Calculated properties

perovskite BaTiO3 with 1 Y for Ti and 1 Ta for Ti in 8 formula units, lowest arrangement found, stress-free, space group Cm, pseudocubic axes a ≤ b ≤ c by PBEsol on r²SCAN+rVV10 geometries (remark: not checked against measurements) => average Born effective charge of Ba along the a axis 2.76 e, bb component of the Born effective charge tensor averaged over Ba sites 2.76 e, average Born effective charge of Ba along the c axis 2.84 e, average Born effective charge of Ti along the a axis 5.86 e, bb component of the Born effective charge tensor averaged over Ti sites 5.86 e, average Born effective charge of Ti along the c axis 5.16 e
4-formula-unit SrTiO3 perovskite supercell with 3 Ba substituted for Sr, lowest arrangement found, (111) film at -2% biaxial strain, space group Pm, pseudocubic axes a ≤ b ≤ c by PBEsol on r²SCAN+rVV10 geometries (remark: not checked against measurements; for one orientation of the dopants) => average Born effective charge of Ba along the a axis 2.78 e, bb component of the Born effective charge tensor averaged over Ba sites 2.80 e, average Born effective charge of Ba along the c axis 2.80 e, average Born effective charge of Sr along the a axis 2.61 e, bb component of the Born effective charge tensor averaged over Sr sites 2.60 e, average Born effective charge of Sr along the c axis 2.60 e
perovskite BaTiO3 with 2 Ga for Ti and 1 O vacancy in 8 formula units, lowest arrangement found, stress-free, space group P4mm, pseudocubic axes a ≤ b ≤ c by PBEsol on r²SCAN+rVV10 geometries (remark: not checked against measurements) => average Born effective charge of Ba along the a axis 2.68 e, bb component of the Born effective charge tensor averaged over Ba sites 2.68 e, average Born effective charge of Ba along the c axis 2.94 e, average Born effective charge of Ti along the a axis 6.54 e, bb component of the Born effective charge tensor averaged over Ti sites 6.54 e, average Born effective charge of Ti along the c axis 5.47 e
Ba2HfO4 in the Ruddlesden-Popper structure, fully relaxed, space group I4/mmm, axes of the ideal Ruddlesden-Popper cell with a ≤ b by PBEsol on r²SCAN+rVV10 geometries (remark: not checked against measurements) => average Born effective charge of Ba along the a axis 2.57 e, bb component of the Born effective charge tensor averaged over Ba sites 2.57 e, average Born effective charge of Ba along the c axis 2.98 e, average Born effective charge of Hf along the a axis 5.71 e, bb component of the Born effective charge tensor averaged over Hf sites 5.71 e, average Born effective charge of Hf along the c axis 5.05 e
perovskite BaTiO3 with 7 Zr for Ti in 8 formula units, one quasi-random cell, stress-free, space group P1, pseudocubic axes a ≤ b ≤ c by PBEsol on r²SCAN+rVV10 geometries (remark: not checked against measurements; its symmetry isn't settled) => average Born effective charge of Ba along the a axis 2.75 e, bb component of the Born effective charge tensor averaged over Ba sites 2.75 e, average Born effective charge of Ba along the c axis 2.75 e, average Born effective charge of Zr along the a axis 6.19 e, bb component of the Born effective charge tensor averaged over Zr sites 6.19 e, average Born effective charge of Zr along the c axis 6.20 e
Ruddlesden-Popper Ba4Sn3O10, stress-free, space group I4/mmm, the ideal Ruddlesden-Popper cell's axes a ≤ b by PBEsol on r²SCAN+rVV10 geometries (remark: not checked against measurements) => average Born effective charge of Ba along the a axis 2.69 e, bb component of the Born effective charge tensor averaged over Ba sites 2.69 e, average Born effective charge of Ba along the c axis 2.86 e, average Born effective charge of Sn along the a axis 4.44 e, bb component of the Born effective charge tensor averaged over Sn sites 4.44 e, average Born effective charge of Sn along the c axis 4.07 e
BaTiO3 (perovskite, 8 f.u.) with Ba-for-Ti substitution (×1) and O vacancy (×1), most favorable arrangement found, cell and ions relaxed, space group Cm (No. 8), referred to pseudo-cubic axes a ≤ b ≤ c by PBEsol on r²SCAN+rVV10 geometries (remark: not checked against measurements) => average Born effective charge of Ba along the a axis 2.82 e, bb component of the Born effective charge tensor averaged over Ba sites 2.82 e, average Born effective charge of Ba along the c axis 2.87 e, average Born effective charge of Ti along the a axis 5.09 e, bb component of the Born effective charge tensor averaged over Ti sites 5.09 e, average Born effective charge of Ti along the c axis 4.24 e
perovskite SrTiO3 with 3 Ba for Sr in 4 formula units, lowest arrangement found, (110) film clamped to the lattice of SrRuO3, space group Pmm2, pseudocubic axes a ≤ b by PBEsol on r²SCAN+rVV10 geometries (remark: not checked against measurements; for one orientation of the dopants) => average Born effective charge of Ba along the a axis 2.81 e, bb component of the Born effective charge tensor averaged over Ba sites 2.81 e, average Born effective charge of Ba along the c axis 2.76 e, average Born effective charge of Sr along the a axis 2.61 e, bb component of the Born effective charge tensor averaged over Sr sites 2.61 e, average Born effective charge of Sr along the c axis 2.59 e
perovskite phase of BaSnO3, (110) film at 0% biaxial strain, space group Pm-3m, pseudocubic axes a ≤ b by PBEsol on r²SCAN+rVV10 geometries (remark: not checked against measurements) => average Born effective charge of Ba along the a axis 2.78 e, bb component of the Born effective charge tensor averaged over Ba sites 2.76 e, average Born effective charge of Ba along the c axis 2.78 e, average Born effective charge of Sn along the a axis 4.44 e, bb component of the Born effective charge tensor averaged over Sn sites 4.44 e, average Born effective charge of Sn along the c axis 4.44 e